{"formula": "CuV2Te4", "sg": "Fd-3m", "xc": "r²SCAN+rVV10", "Cu 3d electron count per atom (filled states)": 9.8, "E_F-referenced center of mass of the occupied Cu 3d partial DOS [eV]": -2.61, "V 3d electron count per atom (filled states)": 3.8, "E_F-referenced center of mass of the occupied V 3d partial DOS [eV]": -1.36, "Te 5s electron count per atom (filled states)": 1.8, "E_F-referenced center of mass of the occupied Te 5s partial DOS [eV]": -11.14}
{"formula": "ScGaGe", "sg": "Cmmm", "xc": "DFT (r2SCAN)", "Ge 4s electron count per atom (filled states)": 1.4, "E_F-referenced center of mass of the occupied Ge 4s partial DOS [eV]": -8.44, "Ge 4p electron count per atom (filled states)": 2.8, "E_F-referenced center of mass of the occupied Ge 4p partial DOS [eV]": -3.13}
{"formula": "Ni5Zn", "sg": "C2/m", "xc": "DFT (r2SCAN)", "Ni 3d electron count per atom (filled states)": 8.9, "E_F-referenced center of mass of the occupied Ni 3d partial DOS [eV]": -2.14, "Zn 3d electron count per atom (filled states)": 10, "E_F-referenced center of mass of the occupied Zn 3d partial DOS [eV]": -7.55}
{"formula": "La6AgAu3", "sg": "P21/m", "xc": "DFT (r2SCAN)", "La 5d electron count per atom (filled states)": 2.3, "E_F-referenced center of mass of the occupied La 5d partial DOS [eV]": -1.67, "La 4f electron count per atom (filled states)": 0.1, "E_F-referenced center of mass of the occupied La 4f partial DOS [eV]": -1.71, "Ag 4d electron count per atom (filled states)": 9.7, "E_F-referenced center of mass of the occupied Ag 4d partial DOS [eV]": -5.11}
{"formula": "La10Bi8O27", "sg": "P1", "xc": "DFT (r2SCAN)", "La 5d electron count per atom (filled states)": 1.1, "occupied La 5d band centre relative to the VBM [eV]": -2.83, "La 4f electron count per atom (filled states)": 0.2, "occupied La 4f band centre relative to the VBM [eV]": -1.88, "Bi 6s electron count per atom (filled states)": 1.6, "occupied Bi 6s band centre relative to the VBM [eV]": -8.94}
{"formula": "Ba5Ga4Se10", "sg": "Fmm2", "xc": "r²SCAN+rVV10", "Ba 5p electron count per atom (filled states)": 6.0, "occupied Ba 5p band centre relative to the VBM [eV]": -12.61, "Ga 4s electron count per atom (filled states)": 1.1, "occupied Ga 4s band centre relative to the VBM [eV]": -6.83, "Ga 4p electron count per atom (filled states)": 1.8, "Se 4p electron count per atom (filled states)": 5.0}
{"formula": "NpSn3", "sg": "Pm-3m", "xc": "DFT (r2SCAN)", "Sn 5p electron count per atom (filled states)": 2.4, "E_F-referenced center of mass of the occupied Sn 5p partial DOS [eV]": -3.15}
{"formula": "Ru2HfGe", "sg": "Fm-3m", "xc": "DFT (r2SCAN)", "Ru 4d electron count per atom (filled states)": 7.5, "E_F-referenced center of mass of the occupied Ru 4d partial DOS [eV]": -3.22, "Hf 5d electron count per atom (filled states)": 2.9, "E_F-referenced center of mass of the occupied Hf 5d partial DOS [eV]": -3.80, "Ge 4s electron count per atom (filled states)": 1.3, "E_F-referenced center of mass of the occupied Ge 4s partial DOS [eV]": -10.45}
{"formula": "In12Ga6Bi", "sg": "P-1", "xc": "DFT (r2SCAN)", "In 5s electron count per atom (filled states)": 1.2, "E_F-referenced center of mass of the occupied In 5s partial DOS [eV]": -4.87, "In 5p electron count per atom (filled states)": 1.7, "E_F-referenced center of mass of the occupied In 5p partial DOS [eV]": -3.50, "Ga 4s electron count per atom (filled states)": 1.2, "E_F-referenced center of mass of the occupied Ga 4s partial DOS [eV]": -6.00}
{"formula": "TiVO4", "sg": "Pmn21", "xc": "r²SCAN+U", "Ti 3d electron count per atom (filled states)": 1.9, "occupied Ti 3d band centre relative to the VBM [eV]": -4.71, "V 3d electron count per atom (filled states)": 2.9, "occupied V 3d band centre relative to the VBM [eV]": -3.81, "O 2p electron count per atom (filled states)": 4.9, "occupied O 2p band centre relative to the VBM [eV]": -3.99}
{"formula": "Rh5Zn4Al", "sg": "P4/mmm", "xc": "DFT (r2SCAN)", "Rh 4d electron count per atom (filled states)": 8.7, "E_F-referenced center of mass of the occupied Rh 4d partial DOS [eV]": -2.13, "Zn 3d electron count per atom (filled states)": 10, "E_F-referenced center of mass of the occupied Zn 3d partial DOS [eV]": -6.74, "Al 3p electron count per atom (filled states)": 2.1, "E_F-referenced center of mass of the occupied Al 3p partial DOS [eV]": -3.98}
{"formula": "Ba2Pb2YCu3O8", "sg": "P2221", "xc": "r²SCAN+U", "Ba 5p electron count per atom (filled states)": 5.9, "occupied Ba 5p band centre relative to the VBM [eV]": -11.29, "Pb 6s electron count per atom (filled states)": 1.7, "occupied Pb 6s band centre relative to the VBM [eV]": -6.33, "Pb 6p electron count per atom (filled states)": 1.3, "occupied Pb 6p band centre relative to the VBM [eV]": -2.90}
{"formula": "LaRhGa4Ge2", "sg": "P4/mmm", "xc": "DFT (r2SCAN)", "Ge 4p electron count per atom (filled states)": 2.7, "E_F-referenced center of mass of the occupied Ge 4p partial DOS [eV]": -3.89}
{"formula": "HfNb5Mo6", "sg": "Immm", "xc": "DFT (r2SCAN)", "Hf 5d electron count per atom (filled states)": 3.0, "E_F-referenced center of mass of the occupied Hf 5d partial DOS [eV]": -1.82, "Nb 4d electron count per atom (filled states)": 4.2, "E_F-referenced center of mass of the occupied Nb 4d partial DOS [eV]": -2.03, "Mo 4d electron count per atom (filled states)": 5.3, "E_F-referenced center of mass of the occupied Mo 4d partial DOS [eV]": -1.88}
{"formula": "Ni2V3W(PO4)6", "sg": "P1", "xc": "r²SCAN+U", "Ni 3d electron count per atom (filled states)": 8.2, "occupied Ni 3d band centre relative to the VBM [eV]": -4.82, "V 3d electron count per atom (filled states)": 3.1, "occupied V 3d band centre relative to the VBM [eV]": -2.44, "W 5d electron count per atom (filled states)": 3.3, "occupied W 5d band centre relative to the VBM [eV]": -6.04}
{"formula": "BiFe2Si2O9", "sg": "P1", "xc": "r²SCAN+U+rVV10", "Si 3p electron count per atom (filled states)": 0.9, "occupied Si 3p band centre relative to the VBM [eV]": -5.93, "O 2p electron count per atom (filled states)": 5.1, "occupied O 2p band centre relative to the VBM [eV]": -3.44}